DFT results

We ran r2SCAN on Ag4MnGe2S7 (space group Cc) and found that its NN Ge–S separation is 2.19 angstrom, its NN Mn–S separation is 2.39 angstrom and its NN Ag–S separation is 2.50 angstrom.
When YNiGe (space group Pnma) is calculated with r2SCAN, the NN Ni–Ge separation is 2.44 angstrom and the NN Y–Ni separation is 2.90 angstrom.
We ran r2SCAN+U+rVV10 on CrTiCl6 (space group C2/c) and found that its NN Cr–Cl separation is 2.35 angstrom and its NN Ti–Cl separation is 2.42 angstrom.
When C10H8FeN4O2 (space group P-1) is calculated with r2SCAN+rVV10, the NN C–H separation is 1.08 angstrom, the NN O–N separation is 1.19 angstrom, the NN C–N separation is 1.34 angstrom and the NN Fe–N separation is 1.61 angstrom.
We ran r2SCAN on Ti4Pd2Zn5 (space group P2/m) and found that its nearest-neighbour Zn–Zn distance is 2.54 angstrom, its NN Pd–Zn separation is 2.58 angstrom and its NN Ti–Pd separation is 2.69 angstrom.
When VNiB2 (space group Pnma) is calculated with r2SCAN, the nearest-neighbour B–B distance is 1.75 angstrom, the NN Ni–B separation is 1.95 angstrom and the NN V–B separation is 2.25 angstrom.
When Ga2CrPuO8 (space group Cmmm) is calculated with r2SCAN+U, the NN Cr–O separation is 1.89 angstrom, the NN Ga–O separation is 1.97 angstrom and the NN Pu–O separation is 2.03 angstrom.
We ran r2SCAN on SbO(PO4) (space group P212121) and found that its NN P–O separation is 1.53 angstrom and its NN Sb–O separation is 1.91 angstrom.
When Sc8CN3S3 (space group R-3m) is calculated with r2SCAN, the NN Sc–N separation is 2.26 angstrom, the NN Sc–C separation is 2.29 angstrom and the NN Sc–S separation is 2.57 angstrom.
When C10H11NO3S (space group P-1) is calculated with r2SCAN+rVV10, the NN C–H separation is 1.08 angstrom, the NN C–N separation is 1.30 angstrom, the NN C–O separation is 1.31 angstrom, the nearest-neighbour C–C distance is 1.38 angstrom and the NN O–S separation is 1.44 angstrom.
We ran r2SCAN on YScMgCo (space group P4mm) and found that its NN Sc–Co separation is 2.73 angstrom, its NN Y–Co separation is 2.93 angstrom and its NN Sc–Mg separation is 3.24 angstrom.
When IrCuGa2 (space group Cmme) is calculated with r2SCAN, the nearest-neighbour Cu–Cu distance is 2.54 angstrom, the nearest-neighbour Ga–Ga distance is 2.54 angstrom and the NN Ir–Ga separation is 2.54 angstrom.